Calculated properties

S1 Se1 W1 in No. 187, under biaxial strain of +1% in the (0001) plane; GFN1-xTB (tight binding) (remark: doubtful: it relaxed to a cell whose proportions differ from the given one's by over 8%); mean atomic volume 18.2 Å3/atom
yttrium orthoarsenate in No. 14; HSE; theoretical E_g^dir 4.132 eV
Co3Au2AgPb2 in Amm2; r²SCAN; formation energy 0.33 eV per atom
C1 La1 Re2 Si2 Y1 in No. 8; PET-OMat-S (machine-learned potential); G_Hill 61.28 GPa; E_VRH 156.9 GPa; Poisson's ratio from the Hill-averaged bulk and shear moduli 0.281; polycrystalline longitudinal sound velocity 4.800 km/s; isotropic aggregate V_S 2.651 km/s; elastic Debye temperature θ_D 334.4 K
Ga5 In1 P2 Sb4 in No. 156, under 4 GPa; SCAN0 (remark: doubtful); theoretical E_g^dir 0.471 eV
S5 Sb8 Se1 Te6 in No. 6; r²SCAN+D4 (remark: doubtful: it includes the strain energy of another functional's geometry); formation energy -0.23 eV per atom
V3W6Mo2 in C2/m; PET-OMat-S (machine-learned potential) (remark: without LO-TO splitting); top zone-centre optical mode 264 cm-1
VZnCd₂Pb₃ intermetallic in No. 12; vdW-DF2 (remark: not the ground state); net magnetic moment μ 0.30 μB/atom
zirconium cobalt nickel germanide (Zr₂CoNi₃Ge₃) in No. 38, under biaxial strain of -1% in the (001) plane; GGA-PBEsol; mean atomic volume 13.8 Å3/atom
Ga1 N2 Sb1 in No. 166; SevenNet-0 (machine-learned potential) (remark: without LO-TO splitting); top zone-centre optical mode 579 cm-1
C₆H₁₂N₂S₄ in No. 2, under 4 GPa; mTASK; theoretical E_g^dir 0.841 eV
MnFe₂Ni intermetallic in No. 123, under biaxial strain of +1.6% in the (001) plane; r²SCAN; net magnetic moment μ 2.49 μB/atom